Q: What does r²SCAN+rVV10 give for rhombohedral rubidium dichloroiodide (RbICl2) in R-3m, rhombohedral?
A: The D_calc is 3.67 g cm⁻³, the decomposition energy (negative if stable) is 13 meV atom⁻¹ and the E_coh per atom is 2.54 eV per atom.

In the lab, SrCl2 (Fm-3m) shows a density of 3.05 g/cm³ (288 to 298 K) and a cohesive energy of 295.2 kcal/mol.
Task: estimate the r²SCAN+rVV10 result for SrCl2 in Pnma.
Answer: D_calc 2.99 g cm⁻³, decomposition energy (negative if stable) 32 meV atom⁻¹ and E_coh per atom 4.42 eV per atom

Task: estimate the r2SCAN result for rhombohedral Ag2 Sr3 Te2 in R-3m, rhombohedral.
Answer: D_calc 5.26 g cm⁻³, decomposition energy (negative if stable) 26 meV atom⁻¹, E_coh per atom 3.50 eV per atom and DOS at the Fermi level 0.16 per eV per atom

Task: estimate the r2SCAN result for monoclinic Cs1 Ga1 S3 in Cc, monoclinic.
Answer: D_calc 3.26 g cm⁻³, decomposition energy (negative if stable) 10 meV atom⁻¹ and E_coh per atom 3.48 eV per atom